Calculations on a Ti-for-In substitution (Ti_In) (4-fold site) in In4MnCaS8 (R3m) (1 in 8) with r2SCAN meta-GGA (remark: not the ground state) yield a length of lattice vector a of 7.759 angstrom, a lattice constant c of 18.76 angstrom, an average distance from the dopant site to its 4 nearest neighbors of 2.423 angstrom and a change in average atomic volume of -1.252 %.

Calculations on Ta2HfSiGe (Pmc2_1) with GGA-PBEsol yield a polycrystalline P-wave velocity of 5.197 km s⁻¹, a transverse elastic wave velocity in the polycrystal of 3.022 km s⁻¹ and a θ_D from elastic constants of 392.8 K.

Calculations on an Ir-for-Co substitution (Ir_Co) (next to 12 Co) in NiCo7 (Fm-3m) (14.3% Ir) with r2SCAN meta-GGA yield a length of lattice vector a of 7.158 angstrom, an average distance from the dopant site to its 12 nearest neighbors of 2.531 angstrom and a change in average atomic volume of 6.597 %.

With GGA-PBEsol, we obtain for Sn substituting for Zn (5-fold site) in Sr2PdZn3Ga4 (C222) (1 in 9) a substitutional energy of -0.14 eV.

With HISS, we obtain for a (0 0 1)-oriented InCo2Y surface (Pmma) (7.1 Å film) an average DOS within approximately ±0.2 eV of the Fermi level of 0.336 states/eV per atom, a spin polarization near the Fermi level of 10.62 % and a largest local magnetic moment (spin contribution) of 2.074 μ_B.

With GGA-PBEsol, we obtain for Ag4La (Cmcm) an average volume per atom of 21.9 Å³ per atom.

Calculations on MgNi2Pd2Ag4 (Immm) with SevenNet-l3i5 (machine-learned potential) yield a bulk elastic modulus of 120 GPa.

With SCAN+rVV10, we obtain for Ni2MoSi3 (R3m) an average DOS within approximately ±0.4 eV of the Fermi level of 0.442 states/eV per atom.

Calculations on Al5Ni3PtRu (P4mm) with PET-OMat-S (machine-learned potential) yield an average volume per atom of 12.9 Å³ per atom.

With HSE06 hybrid DFT, we obtain for the (110) surface of Hf2TaRu (P4/mmm) (11.3 Å film) an average DOS within approximately ±0.2 eV of the Fermi level of 0.649 states/eV per atom.

With r2SCAN meta-GGA, we obtain for P substituting for Sb (6-fold site) in YPd6Sb4 (P-6m2) (1 in 12) an average DOS within approximately ±0.4 eV of the Fermi level of 0.422 states/eV per atom.

Calculations on a neutral Mo-on-Nb antisite defect (Mo_Nb) in Mo5NbTi2 (I4/mmm) (32-atom cell, from the pure elements) with AM05 (remark: doubtful: it includes the strain energy of another functional's geometry) yield a ΔE_f of -0.02 eV.

With PET-OMAD-S (machine-learned potential), we obtain for a Ga-for-Zn substitution (Ga_Zn) (next to 4 Ru and 8 Zn) in Zn5Ag2Ru (C2/m) (1 in 20) a substitutional energy of -0.14 eV.

Calculations on Sn2MnZr6 (P-62m) with HISS yield an average DOS within approximately ±0.4 eV of the Fermi level of 0.718 states/eV per atom.

With r2SCAN meta-GGA, we obtain for a Zn-for-In substitution (Zn_In) in Ga3InN2Sb2 (C2) (1 in 4) a substitutional energy of 0.33 eV.

Calculations on a (10-11)-oriented Ga3Ag3Mg surface (R-3m) (12.6 Å film) with r2SCAN meta-GGA yield a surface energy σ of 0.62 J/m2.

With GGA-PBEsol, we obtain for a (0 0 1)-oriented Mo8WTa3 surface (Immm) (9.5 Å film) a calculated energy band gap of 0.00 eV.

With r²SCAN+D3(BJ)+SOC, we obtain for a neutral Ba vacancy in Ba2Au3Sn4Ge (P-4m2) (30-atom cell) an average DOS within approximately ±0.4 eV of the Fermi level of 0.397 states/eV per atom.

With r2SCAN meta-GGA, we obtain for Li substituting for Au in Au (Fm-3m) (1 in 27) (remark: doubtful) an average DOS within approximately ±0.4 eV of the Fermi level of 0.277 states/eV per atom.

With DFT-LDA, we obtain for SnAu2Sb (R-3m) (remark: doubtful: it includes the strain energy of another functional's geometry) an E_f of 0.00 eV atom⁻¹.

Calculations on RuTa3 (Pm-3n) with GGA-PBEsol yield an average DOS within approximately ±0.4 eV of the Fermi level of 0.623 states/eV per atom.

Calculations on a Mg-for-Nb substitution (Mg_Nb) in Nb3Te4 (P6_3/m) (1 in 18) with TM yield an average DOS within approximately ±0.4 eV of the Fermi level of 0.434 states/eV per atom.

With r2SCAN meta-GGA, we obtain for a Cl-for-S substitution (Cl_S) in pyrite-type RuS2 (Pa-3) (1 in 16) a substitutional energy of 1.26 eV.

Calculations on the neutral Ga vacancy (V_Ga) in Ga2AuZr (P4/mmm) (32-atom cell, from the pure elements) with GGA-PBEsol yield a ΔE_f of 1.75 eV.